Calculated properties

Task: estimate the r²SCAN result for WN₂ (tungsten dinitride) (Fd3̄m).
Answer: vibrational free energy at 50 K 74 meV/atom, vibrational free energy at 100 K 71 meV/atom, vibrational free energy at 200 K 59 meV/atom, vibrational free energy at 298 K 40 meV/atom, vibrational free energy at 600 K -54 meV/atom and vibrational free energy at 1000 K -232 meV/atom

Task: estimate the r²SCAN+U result for yttrium manganese chromium oxide (Y₂MnCrO₆) (P2₁/c).
Answer: vibrational free energy at 50 K 66 meV/atom, vibrational free energy at 100 K 65 meV/atom, vibrational free energy at 200 K 57 meV/atom, vibrational free energy at 298 K 43 meV/atom, vibrational free energy at 600 K -39 meV/atom and vibrational free energy at 1000 K -203 meV/atom